First-principles data

PbSi3C3Sn in P3m1, lattice fixed to that of GeSi3C3Sn / GGA-PBEsol / calculated band gap E_g 0.0 eV
Zn2HgCd3Se6 in P3m1, +0.75% (0001) biaxial strain / PET-MAD-S 1.6+D3(BJ) (machine-learned potential) / mean atomic volume 27 Å³ per atom
CuBa2TeSe6 in I4/m / GGA-PBEsol / elastic stiffness c33 60.51 GPa / elastic stiffness c44 9.85 GPa / ν_H 0.361 / longitudinal sound velocity v_l (polycrystalline) 3.416 km s⁻¹ / polycrystalline transverse sound velocity 1.595 km s⁻¹ / elastic Debye temperature θ_D 175.0 K
Y3CF5 in P-62m, pressure: 4 GPa / r2SCAN meta-GGA (remark: doubtful) / harmonic average of the effective mass of holes over crystal directions 0.625 m0